DFT results

compound	symmetry	method	remark	electron band mass [m_e]
Cs3HF2	P-3m1	hybrid DFT (HSE06)	-	0.49
CsNaK₂I₄	P2/m	MS-PBEl	-	0.39
Li2AuBr	Fm-3m	vdW-DF3-opt2	-	0.14
RbKAuSb	P21/m	BEEF-vdW	-	0.44
K2Na2HgAs2	R-3m	PBEsol+SOC	-	0.24
CaMg₂S₃	Immm	DFT (r2SCAN)	-	0.46
H2Pb2Se2BrCl	Cm	DFT (LDA)	-	0.68
InGa₂AlO₆	R-3	DFT (LDA)	-	0.28
FrBaF3	R3c	DFT-PBEsol	-	0.42
Sn₂PbSSeTe	I4mm	DFT (r2SCAN)	doubtful: the gap is so narrow that the bands may be inverted	0.18
Tl₂HSeBr	P2₁/m	DFT-PBEsol	doubtful	0.25
K₃Ag₃Sb₂	R-3m	DFT-PBEsol	-	0.24
Ba₂MgSe₂I₂	I4/mmm	DFT-PBEsol	-	0.44
KN₃	P4/mmm	MS1	-	0.74
Rb₂TlI₃	Immm	DFT (LDA)	doubtful	0.38
MnSiO3	R-3	DFT-PBEsol	doubtful	6.46